Calculated properties

According to PBEsol on r2SCAN+rVV10 geometries, perovskite BaZrO3 with 1 Ga for Zr and 1 Ta for Zr in 8 formula units (lowest arrangement found, stress-free, space group P4/m, pseudocubic axes a ≤ b ≤ c) (remark: not checked against measurements; its symmetry isn't settled) has an avg. Ta Born effective charge (BEC, aa component) of 7.37 e, a mean Born charge of tantalum in the b direction of 7.32 e, a ⟨Z*_cc⟩ of Ta of 7.32 e, an avg. Ga Born effective charge (BEC, aa component) of 3.91 e, a mean Born charge of gallium in the b direction of 3.96 e and a ⟨Z*_cc⟩ of Ga of 3.96 e.